Calculations on Rb₆PbO₅ in I4mm, #107 with MACE-MPA-0 (machine-learned potential) yield a c44 of 13.84 GPa, a ν_VRH of 0.282, an isotropic aggregate V_P of 3.313 km/s, a transverse sound velocity v_t of the polycrystalline aggregate of 1.826 km/s and a θ_D from elastic constants of 214.7 K.
Calculations on Pb₂HfTiO₆ in P4mm, #99 (under 10 GPa) with mBJ yield a calculated energy band gap of 2.29 eV.